Simulation summary

With B3LYP-D4/C-PCM with 12 explicit outer waters, we obtain for aqueous-phase [Ru(C5H7O2)(OH)(H2O)3]+ (octahedral, doublet, ligand bound by 2 carbonyl O; ligand, in any protonation state: acetylacetonate) a mean bond length from Ru to the ligand's carbonyl O of 2.025 Å, a Ru–O(H) bond length (avg.) of 1.990 angstrom, a mean Ru–O(water) bond distance of 2.078 angstrom, a number of H-bonds donated by the solute to the outer waters of 6 and a number of H-bonds accepted from outer-shell waters of 4.